Simulation summary

niobium impurity at the CSL Σ3 (112)[1-10] symmetric tilt boundary in face-centred cubic rhodium, solute on the most highly compressed Rh site, 0.71 nm² of boundary per solute atom by r2SCAN meta-GGA (remark: this method missed its lab check) -> segregation energy from substitutional solution in bulk rhodium (negative when the solute is bound) 0.11 eV